Calculated properties

Crystal  Space group  Functional  Average electron effective mass [m₀]
NaScCr2O8·2H2O  C2/c  r2SCAN meta-GGA  4.60
Bi2MgSnO6  R3  r2SCAN meta-GGA  0.76
tetragonal CoAsO<sub>4</sub>  I4<sub>1</sub>md  r²SCAN+U  0.77
Sr4FeRh2O9  P321  r²SCAN+U  2.10
rhombohedral Ba<sub>4</sub>Ir<sub>3</sub>TaO<sub>12</sub> (barium iridium tantalum oxide)  R-3m  r2SCAN meta-GGA  0.87
orthorhombic Gd<sub>2</sub>YTaO<sub>7</sub> (gadolinium yttrium tantalum oxide)  Cmcm  r2SCAN meta-GGA  2.20
monoclinic CaSb<sub>4</sub>O<sub>4</sub>(SO<sub>4</sub>)<sub>2</sub>(OH)<sub>2</sub>·2H<sub>2</sub>O  C2/c  r²SCAN+rVV10  1.20
C4H6O3S2  P21/c  r²SCAN+rVV10  16.00
tetragonal AcBi<sub>2</sub>O<sub>4</sub>Br  P4/mmm  r2SCAN meta-GGA  0.29
monoclinic lead arsenite  P2<sub>1</sub>/c  r2SCAN meta-GGA  0.94
rhombohedral La<sub>2</sub>SF<sub>4</sub>  R-3m  r2SCAN meta-GGA  4.20
monoclinic Ag<sub>2</sub>HfF<sub>7</sub> (silver hafnium fluoride)  C2/c  r2SCAN meta-GGA  4.90